Calculated properties

Task: estimate the HSE06 with spin-orbit coupling result for CdAlSbSe (Pmn21) (donors: 5, acceptors: 5, bias: 0.3).
Answer: theoretical minimum direct gap minus fundamental gap 0.00 eV and DOS effective mass of electrons in the n region 0.15 mₑ